DFT results

When In substituting for Zn (3-fold site) in MgZn2WO6 (space group R3) (1 in 8) is calculated with r²SCAN+D3(BJ), the substitutional energy is 1.0 eV.
When Y₂IrNiAl (space group Imm2, #44) is calculated with HSE, the density of states within about 0.4 eV of the Fermi energy is 0.550 states/eV per atom.
When HfZrS₄ (space group C2/c, #15) is calculated with PET-OMAD-S+D3(BJ) (machine-learned potential), the cell volume per atom is 20 Å³ per atom.
We ran GGA-PBEsol on the Y₅Ir₄In (110) surface (space group P4/mmm, #123) (film thickness 9.4 Å) and found that its specific surface energy is 1.3 J/m2.
When the double perovskite Ca₂MgWO₆ (010) surface (film thickness 5.6 Å) is calculated with HISS+SOC, the electron affinity is 1.5 eV.
We ran GGA-PBEsol on MgRuSi4 (space group Fmmm) (remark: doubtful: it relaxed to a cell whose proportions differ from the given one's by over 8%) and found that its density of states within about 0.4 eV of the Fermi energy is 0.159 states/eV per atom.
When a Zr-for-Hf substitution in HfNb₅C₃N₃ (space group P3m1, #156) (1 out of 4) is calculated with GGA-PBEsol, the density of states within about 0.4 eV of the Fermi energy is 0.335 states/eV per atom.
We ran optB86b-vdW on beta-LiSn and found that its density of states within about 0.4 eV of the Fermi energy is 0.277 states/eV per atom.
We ran r²SCAN on the neutral Li interstitial in CuBi₃O₆ (space group P2/m, #10) (40 atoms/cell) and found that its maximum host-atom displacement is 0.450 Å.
When Sc₂TiZnN (space group P4/mmm, #123) is calculated with PET-OMat-S (machine-learned potential), the cell volume per atom is 16 Å³ per atom.
When a Zn-for-Cu substitution in L21 HfCu₂Al (1 out of 16) is calculated with r²SCAN, the unit cell dimension a is 6.172 Å, the mean distance between the dopant and its 8 nearest neighbours is 2.706 Å and the relative change in volume per atom is 0.563 %.
We ran r²SCAN on a neutral Pt antisite on the Si site (next to 3 Ir, 1 Pt and 5 Zr) in Zr₂IrPtSi₂ (space group Pmn2₁, #31) (relative to the pure elements, supercell of 24 atoms) and found that its energy of formation is 1.6 eV.
We ran GGA-PBEsol on Pd₅AgSe (space group P4/mmm, #123) and found that its density of states within about 0.4 eV of the Fermi energy is 0.547 states/eV per atom.
When a 2D sheet of BiTe₂ (space group C2/m, #12) (layer count 2) is calculated with optB86b-vdW, the IP is 4.7 eV.
We ran r²SCAN on Au₅Ag (space group P6̄m2, #187) and found that its density of states within about 0.4 eV of the Fermi energy is 0.272 states/eV per atom.
When the Cr₄ZnC₂P (112̄0) surface (space group P6̄m2, #187) (film thickness 5.7 Å) is calculated with HISS, the calculated bandgap energy is 0.0 eV.
We ran TM on ScHf₂Si₂ (space group P4/mbm, #127) and found that its density of states within about 0.2 eV of the Fermi energy is 0.949 states/eV per atom.
We ran r²SCAN on a P-for-Te substitution in Y₄As₃Te (space group Pmmm, #47) (1 out of 4) and found that its density of states within about 0.4 eV of the Fermi energy is 0.199 states/eV per atom.
We ran HSE on the In₃NP₂ (110) surface (space group Cmc2₁, #36) (film thickness 3.8 Å) and found that its IP is 6.0 eV.
When ZrTaC₂ (space group C2/m, #12) is calculated with GGA-PBEsol, the density of states within about 0.4 eV of the Fermi energy is 0.272 states/eV per atom.
When V₂CrB₆ (space group P6/mmm, #191) is calculated with SevenNet-0 (machine-learned potential), the lowest optical phonon frequency at Γ (imaginary shown as negative) is 80.55 1/cm.
We ran LMBJ on Ga substituting for Zn in ZnSiO3 (space group R3m) (1 in 7) and found that its net spin magnetic moment per cell is 1 Bohr magnetons and its maximum local spin moment is 0.043 Bohr magnetons.
When the neutral Zn self-interstitial in Ba₃Pt₄Zn₇ (space group P1̄, #2) (28 atoms/cell) is calculated with r²SCAN, the maximum host-atom displacement is 0.432 Å.
When Al₃GaSe₄TeS (space group Pm, #6) is calculated with GGA-PBEsol, the cell volume per atom is 27 Å³ per atom.
When the TiRu₃RhAl₃ (110) surface (space group P4mm, #99) (film thickness 4.2 Å) is calculated with r²SCAN, the density of states within about 0.2 eV of the Fermi energy is 1.022 states/eV per atom.
We ran r²SCAN on the (100) surface of Ca2Zr3O8 (space group C2/m) (5.2 Å film) and found that its specific surface energy is 0.8 J/m2.
We ran r²SCAN on a neutral Sn antisite on the Ag site (site 4 of 7) in Ag₁₄SnGe (space group Amm2, #38) (32 atoms/cell) and found that its mean radial displacement of the defect's first coordination shell (positive outward) is 0.041 Å and its maximum host-atom displacement is 0.140 Å.
When a Cr-for-In substitution (6-fold site) in Pt₂In₃ (space group P3̄m1, #164) (1 out of 18) is calculated with PET-OMat-S (machine-learned potential), the substitutional energy is 1.0 eV.
We ran TM on a Si-for-Mo substitution in MoO₃-II (space group P2₁/m, #11) (1 out of 8) (remark: doubtful) and found that its calculated largest Eg near the Fermi energy is 0.626 eV. When undoped MoO3 (Pnma) is measured, the band gap is 2.9 eV.
We ran r²SCAN on the MnFe₃PtNi₃ (110) surface (space group P4mm, #99) (film thickness 9.2 Å) and found that its specific surface energy is 2.2 J/m2.
When a B-for-Si substitution (next to 2 Ge and 2 Si) in SnGe₃Si₆ (space group I4̄m2, #119) (1 out of 30) is calculated with r²SCAN+rVV10, the calculated largest Eg near the Fermi energy is 0.338 eV and the calculated gap between the highest occupied and lowest unoccupied levels is 0.000 eV.
We ran r²SCAN on the SrPtAl₂Si (100) surface (space group I4mm, #107) (film thickness 10.5 Å) (remark: doubtful) and found that its density of states within about 0.2 eV of the Fermi energy is 0.354 states/eV per atom.